formula  space group  functional  calculated VBM–CBM gap [eV]
CsMg2GaSe4  I-42m  DFT-PBEsol  1.22